Computed values

1. Zn2Al7 (#162): DFT (r2SCAN) minimum zinc–aluminum bond distance d_min 2.79 Å, Al–Al nearest-neighbor distance 2.80 Å
2. AuTiS2 (#194): DFT (r2SCAN) minimum gold–sulfur bond distance d_min 2.31 Å, minimum titanium–sulfur bond distance d_min 2.45 Å
3. GdCo3O6 (C2/m): r²SCAN+U minimum cobalt–oxygen bond distance d_min 1.91 Å, minimum gadolinium–oxygen bond distance d_min 2.31 Å
4. AgHgPaBr6 (#163): r²SCAN+rVV10 minimum protactinium–bromine bond distance d_min 2.72 Å, minimum silver–bromine bond distance d_min 2.84 Å, minimum mercury–bromine bond distance d_min 3.55 Å
5. BaCeAgSeS2 (#63): r²SCAN+rVV10 minimum silver–sulfur bond distance d_min 2.52 Å, minimum silver–selenium bond distance d_min 2.65 Å, minimum cerium–sulfur bond distance d_min 2.90 Å, minimum barium–selenium bond distance d_min 3.20 Å
6. Pd2RhSi (#69): DFT (r2SCAN) minimum rhodium–silicon bond distance d_min 2.35 Å, minimum palladium–silicon bond distance d_min 2.42 Å
7. Cd2PdNpO6 (#12): r²SCAN+U minimum neptunium–oxygen bond distance d_min 1.90 Å, minimum palladium–oxygen bond distance d_min 2.01 Å, minimum cadmium–oxygen bond distance d_min 2.16 Å
8. Ti10BBi6 (P-31m): DFT (r2SCAN) minimum titanium–boron bond distance d_min 2.25 Å, Ti–Ti nearest-neighbor distance 2.80 Å, minimum titanium–bismuth bond distance d_min 2.81 Å
9. Pr4NdN5 (#79): DFT (r2SCAN) minimum neodymium–nitrogen bond distance d_min 2.49 Å, minimum praseodymium–nitrogen bond distance d_min 2.52 Å
10. C11H10N2O2S2 (#2): r²SCAN+rVV10 minimum carbon–hydrogen bond distance d_min 1.08 Å, minimum carbon–oxygen bond distance d_min 1.24 Å, N–N nearest-neighbor distance 1.27 Å, minimum carbon–nitrogen bond distance d_min 1.36 Å, C–C nearest-neighbor distance 1.38 Å, minimum carbon–sulfur bond distance d_min 1.70 Å
11. C14H9CuN6S (#40): r²SCAN+rVV10 minimum carbon–hydrogen bond distance d_min 1.08 Å, minimum carbon–nitrogen bond distance d_min 1.17 Å, C–C nearest-neighbor distance 1.38 Å, minimum carbon–sulfur bond distance d_min 1.64 Å, minimum copper–nitrogen bond distance d_min 1.92 Å
12. NiVTe (#164): r²SCAN+rVV10 Ni–Ni nearest-neighbor distance 2.44 Å, minimum nickel–vanadium bond distance d_min 2.46 Å, minimum nickel–tellurium bond distance d_min 2.58 Å